DFT results

GGA-PBE predicts that hexagonal Ti2AlC in P63/mmc, no. 194 (in the unit cell of V2AlC) has a mean distance to the nearest neighbour of 2.204 Å and a mean distance from the Ti site to its 3 nearest neighbours of 2.034 Å.